| Formula | Symmetry | Theory | Orientation-averaged CLTE at 300 K calculated with r²SCAN+U [ppm/°C] | r²SCAN+U average coefficient of linear thermal expansion between 300 and 1000 K [ppm/°C] | Average Grüneisen parameter at 300 K (r2SCAN+U) | Product of volumetric thermal expansion coefficient and isothermal bulk modulus at 300 K (r2SCAN+U) [MPa/K] |
|---|---|---|---|---|---|---|
| Mg3VO4 | P2/c | r2SCAN+U, quasi-harmonic to first order | 9.8 | 11.9 | 1.49 | 4.83 |